DFT results

Li2CdPbO4 (space group I-42m) by evGW@r2SCAN -> calculated band gap 2.54 eV
ordered Ge0.25Si0.75C (space group P-4m2), -1.5% strain applied along the [001] axis by DFT-r2SCAN -> energy relative to the unstrained cell 2.434 meV/atom, uniaxial stress, positive in tension -4.791 GPa